First-principles data

[r2SCAN+D3(BJ)] chlorine (Cl) (Cmce), external pressure of 1.5 GPa (remark: doubtful): electron effective mass = 3.27 mₑ
[DFT-r2SCAN] t-zirconia: electron effective mass = 0.83 mₑ
[DFT-r2SCAN] BaSrGeAs2 (P21), +0.75% biaxial strain in the (001) plane: electron effective mass = 0.53 mₑ
[optB88-vdW] C5H4N2O2 (P2_1/m), uniaxial strain ∥ [010]: -3%, transverse dimensions constant (remark: doubtful: the result may have an error that comes from the set-up or the analysis): electron effective mass = 3.17 mₑ
[mBEEF] chromium diphosphide (CrP2) (P6_3/mmc): electron effective mass = 0.73 mₑ
[AK13] AlGa4NP4 (P1): electron effective mass = 0.41 mₑ
[r2SCAN+D3(BJ)] C14H14Cl2HgN2O (P-1) (remark: doubtful): electron effective mass = 3.14 mₑ
[DFT-PBEsol] KIrS2 (R-3m): electron effective mass = 0.38 mₑ
[rVV10] C31H19N3 (Cc), -0.5% biaxial strain in the (001) plane: electron effective mass = 6.37 mₑ
[DFT-r2SCAN] Cd3MgS2Te2 (Pmm2), +1.6% biaxial strain in the (100) plane, other dimensions held: electron effective mass = 0.14 mₑ
[rVV10] C18H12P4 (P-1): electron effective mass = 1.11 mₑ
[N12] InSnCrF6 (P3): electron effective mass = 1.60 mₑ
[PBEsol+D3(BJ)] C8H6S2 (P2_1/c), uniaxial [001] strain of -0.75%: electron effective mass = 2.89 mₑ
[HSE06+D3(BJ)] C4F6 (R-3m) (remark: doubtful): electron effective mass = 4.27 mₑ
[DFT-r2SCAN] ZnCdSe4 (P21/c): electron effective mass = 0.35 mₑ
[r2SCAN-L] HgClI (P21/m): electron effective mass = 0.38 mₑ